Simulation summary

According to PET-MAD-S 1.6 (machine-learned potential), Hg$_{3}$ZnSe$_{4}$ (I$\bar{4}$2m, No. 121) has a minimum optical phonon frequency ω$_{min}$ at the Γ point (imaginary modes negative) of 22.98 cm⁻¹.

According to DFT-PBEsol, PdAg4Zn5 (P4/mmm) has a minimum optical phonon frequency ω$_{min}$ at the Γ point (imaginary modes negative) of 53.16 cm⁻¹.

According to DFT-PBEsol, WMoIrAg (Pmm2) has a minimum optical phonon frequency ω$_{min}$ at the Γ point (imaginary modes negative) of 48.54 cm⁻¹.

According to EAM (force field), CoNi$_{4}$Cu$_{5}$ (C2/m, No. 12) has a minimum optical phonon frequency ω$_{min}$ at the Γ point (imaginary modes negative) of 104.4 cm⁻¹.

At the DFT-PBEsol level, TiTaW4 (Cmmm) shows a minimum optical phonon frequency ω$_{min}$ at the Γ point (imaginary modes negative) of 143.8 cm⁻¹.

According to DFT (r2SCAN), Cs$_{3}$Rb$_{3}$Bi$_{2}$ (P3m1, No. 156) has a minimum optical phonon frequency ω$_{min}$ at the Γ point (imaginary modes negative) of 22.36 cm⁻¹.

According to MACE-MPA-0 (machine-learned potential), Co$_{8}$N (Fm$\bar{3}$m, No. 225) has a minimum optical phonon frequency ω$_{min}$ at the Γ point (imaginary modes negative) of 104.0 cm⁻¹.

At the MACE-MPA-0 (machine-learned potential) level, Cr$_{2}$MoVN$_{4}$ (P$\bar{6}$m2, No. 187) shows a minimum optical phonon frequency ω$_{min}$ at the Γ point (imaginary modes negative) of 122.3 cm⁻¹.

At the DFT-PBEsol level, Ca4ZrPd5 (P4/mmm) shows a minimum optical phonon frequency ω$_{min}$ at the Γ point (imaginary modes negative) of 36.19 cm⁻¹.

At the DFT (LDA) level, Sn$_{3}$S$_{2}$Se$_{4}$ (C2/m, No. 12) shows a minimum optical phonon frequency ω$_{min}$ at the Γ point (imaginary modes negative) of 42.94 cm⁻¹.

According to MACE-MPA-0 (machine-learned potential), NaPbIrH$_{6}$ (F$\bar{4}$3m, No. 216) has a minimum optical phonon frequency ω$_{min}$ at the Γ point (imaginary modes negative) of 50.04 cm⁻¹.

According to PET-OMat-S (machine-learned potential), La$_{2}$NiAl$_{4}$Ge$_{2}$ (I4/mmm, No. 139) has a minimum optical phonon frequency ω$_{min}$ at the Γ point (imaginary modes negative) of 68.36 cm⁻¹.

At the DFT-PBEsol level, HfCo$_{2}$P$_{2}$ (P$\bar{3}$m1, No. 164) shows a minimum optical phonon frequency ω$_{min}$ at the Γ point (imaginary modes negative) of 148.4 cm⁻¹.

According to DFT-PBEsol, CdHg$_{4}$S$_{5}$ (Cm, No. 8) has a minimum optical phonon frequency ω$_{min}$ at the Γ point (imaginary modes negative) of 25.63 cm⁻¹.

At the DFT-PBEsol level, Rh$_{3}$NiGa$_{2}$ (P4/mmm, No. 123) shows a minimum optical phonon frequency ω$_{min}$ at the Γ point (imaginary modes negative) of 93.62 cm⁻¹.

At the PET-OMat-S (machine-learned potential) level, CoPt$_{4}$Pd (P4/mmm, No. 123) shows a minimum optical phonon frequency ω$_{min}$ at the Γ point (imaginary modes negative) of 55.03 cm⁻¹.